Simulation summary

HISS gives gallium on the hafnium site near the interface of a-HfO2 on a-InGa3Zn2O8 (6.1 Å into the amorphous HfO2 from interface 1, at a site bonded to 7 O) (remark: one site in one model; a metastable level in HSE06; the same calculation in HSE06 missed its lab check) a thermodynamic transition level ε(0/-1) relative to the valence band maximum of amorphous InGa3Zn2O8 of 2.08 eV.
TASK gives oxygen vacancy with incorporated nitrogen near the interface between amorphous Al2O3 and the amorphous InGa3Zn2O8 beneath it (1.1 Å into the amorphous InGa3Zn2O8 from interface 1) (remark: one site in one model; the glass itself may hold the carrier; the passivant doesn't stay bonded at the defect; includes a wider rearrangement of the stack; an unsure charge correction; its depth differs with its charge; the same calculation in HSE06 missed its lab check) a thermodynamic transition level ε(+5/+4) relative to the valence band maximum of amorphous InGa3Zn2O8 of 0.53 eV.